First-principles data

PBEsol run on Sb2TaVO8 (space group Cm, No. 8) (remark: doubtful: the cell and its end members may not have kept one structure) finished: energy of mixing from SbVO4 and SbTaO4 in the Cmc21 structure = 7.922 meV/atom